Task: estimate the r²SCAN result for In3ScZr5 (P63/mcm, hexagonal).
Answer: electrons per atom (filled shells, Sc 3d) 1.8, band centre from the Fermi level (filled shells, Sc 3d) -1.21 eV, electrons per atom (filled shells, Zr 4d) 3.1, band centre from the Fermi level (filled shells, Zr 4d) -1.31 eV, electrons per atom (filled shells, In 5s) 1.1 and band centre from the Fermi level (filled shells, In 5s) -5.97 eV

Q: What does r2SCAN+rVV10 give for AgH2I3 (P-1)?
A: The electrons per atom (filled shells, Ag 4d) is 9.9, the band centre from the valence band top (filled shells, Ag 4d) is -2.79 eV, the electrons per atom (filled shells, H 1s) is 0.7, the band centre from the valence band top (filled shells, H 1s) is -5.04 eV, the electrons per atom (filled shells, I 5p) is 5.2 and the band centre from the valence band top (filled shells, I 5p) is -1.91 eV.

Task: estimate the r²SCAN result for Ca2In3Pt2Sn (Cm, monoclinic).
Answer: electrons per atom (filled shells, Sn 5s) 1.4, band centre from the Fermi level (filled shells, Sn 5s) -7.68 eV, electrons per atom (filled shells, Sn 5p) 3.0 and band centre from the Fermi level (filled shells, Sn 5p) -3.16 eV

Q: What does r²SCAN give for BaSiSr (Pnma, orthorhombic)?
A: The electrons per atom (filled shells, Ba 5p) is 6.0, the band centre from the valence band top (filled shells, Ba 5p) is -13.55 eV, the electrons per atom (filled shells, Si 3p) is 4.3 and the band centre from the valence band top (filled shells, Si 3p) is -0.76 eV.

Q: What does r²SCAN give for FeMoSb (F-43m, cubic)?
A: The electrons per atom (filled shells, Sb 5p) is 3.5 and the band centre from the Fermi level (filled shells, Sb 5p) is -4.87 eV.

Q: What does r²SCAN give for InPtRuZr (F-43m, cubic)?
A: The electrons per atom (filled shells, In 5s) is 1.1, the band centre from the Fermi level (filled shells, In 5s) is -7.03 eV, the electrons per atom (filled shells, In 5p) is 2.3 and the band centre from the Fermi level (filled shells, In 5p) is -3.85 eV.

Q: What does r2SCAN+rVV10 give for C5H4CuN2O4 (P21/c)?
A: The electrons per atom (filled shells, N 2p) is 3.6, the band centre from the valence band top (filled shells, N 2p) is -6.26 eV, the electrons per atom (filled shells, H 1s) is 0.6 and the band centre from the valence band top (filled shells, H 1s) is -7.84 eV.

Task: estimate the r²SCAN result for Ga3Ge2La3Pd (P-62m, hexagonal).
Answer: electrons per atom (filled shells, Ge 4p) 2.7 and band centre from the Fermi level (filled shells, Ge 4p) -2.24 eV

Task: estimate the r2SCAN+rVV10 result for CeLi2Pb3Se6 (C2/m, monoclinic).
Answer: electrons per atom (filled shells, Pb 6s) 1.9, band centre from the valence band top (filled shells, Pb 6s) -7.13 eV, electrons per atom (filled shells, Pb 6p) 1.6, electrons per atom (filled shells, Ce 5d) 2.1, electrons per atom (filled shells, Ce 4f) 1.0 and band centre from the valence band top (filled shells, Ce 4f) -1.04 eV

Q: What does r²SCAN give for Sc6YZr2 (P-6m2, hexagonal)?
A: The electrons per atom (filled shells, Y 4d) is 2.3, the band centre from the Fermi level (filled shells, Y 4d) is -1.18 eV, the electrons per atom (filled shells, Sc 3d) is 1.8, the band centre from the Fermi level (filled shells, Sc 3d) is -0.91 eV, the electrons per atom (filled shells, Zr 4d) is 3.1 and the band centre from the Fermi level (filled shells, Zr 4d) is -1.17 eV.

Task: estimate the r²SCAN result for Ca8Ga2Mg (Immm, orthorhombic).
Answer: electrons per atom (filled shells, Ga 4s) 1.7, band centre from the Fermi level (filled shells, Ga 4s) -5.71 eV, electrons per atom (filled shells, Ga 4p) 3.8 and band centre from the Fermi level (filled shells, Ga 4p) -1.18 eV

Task: estimate the r²SCAN result for CrNb2Sb5Ti8 (I422, tetragonal).
Answer: electrons per atom (filled shells, Ti 3d) 3.0, band centre from the Fermi level (filled shells, Ti 3d) -1.48 eV, electrons per atom (filled shells, Nb 4d) 4.5, band centre from the Fermi level (filled shells, Nb 4d) -2.16 eV, electrons per atom (filled shells, Cr 3d) 5.0 and band centre from the Fermi level (filled shells, Cr 3d) -1.91 eV